BiTiZn in I4/mmm, #139 | r2SCAN | formation energy -0.2 eV per atom
Ir6NiRu in Cmmm, +1.2% biaxial strain in the (001) plane | MACE-MPA-0 (machine-learned potential) | energy relative to the unstrained cell 9.065 meV/atom | mean in-plane stress, positive in tension 8.489 GPa
MoS2 in P-6m2 | TASK | onset of strong absorption (10 per μm) 2.030 eV | reflectance at 589 nm 38.16 % | refractive index at 589 nm 4.150 | refractive index at 193 nm 2.091 | extinction coefficient at 193 nm 2.569 [expt.: MoS2 (hexagonal, P63/mmc): refractive index = 4.7 (at 589 nm, single value for anisotropic crystal)]
Al$_{5}$Co$_{2}$Ti in P2/m, #10 | MACE-MPA-0 (machine-learned potential) | formation energy -0.2 eV per atom